First-principles data

Ba₄C₂CuNaO₁₀ (space group I4̄2m) was studied in hybrid DFT (HSE06), where its cell parameter a equals 5.838 angstrom and its unit-cell edge length c equals 15.43 angstrom.
Within PET-OMat-S (machine-learned potential), Ag₄Au₅Ge (space group P4/mmm) is found to have a V/N of 18.0 Å³/atom.
A (010) slab of CuTeY₂ (about 11 Å thick (on the ordered crystal's own axes), with S for the outermost Te) was studied in DFT (PBEsol), where its work function φ equals 2.99 eV.
Within PET-OMat-S (machine-learned potential), CuHfInS₂Se (space group P2₁/m) is found to have a transverse sound velocity v_t of the polycrystalline aggregate of 1.754 km/s and a Debye temperature derived from elastic moduli of 203.7 K.
A (11-20) film of MgIr2Zn6 (about 7 Å thick ({10-10} on the underlying hexagonal axes), with Cd for the outermost Zn) was studied in DFT (PBEsol), where its average nearest-neighbor distance equals 2.626 angstrom, its thickness between the outermost atoms equals 6.846 angstrom and its substituent–host nearest-neighbor distance in the film equals 2.752 angstrom.
Within optB88-vdW, the (001) surface of Ir2NiO6 (space group P42/mnm) (13.9 Å film) is found to have a work function φ of 5.85 eV.
Within hybrid DFT (HSE06), the (100) surface of Tl2ZnSnSe4 (space group I-42m) (4.0 Å film) is found to have a conduction band minimum below the vacuum level of 4.40 eV.
A neutral Ca vacancy (V_Ca) (20-fold site) in Ag₂Al₇Ca₃ (space group R3̄m) (48-atom cell, from the pure elements) was studied in DFT (PBEsol), where its E_f equals 3.02 eV.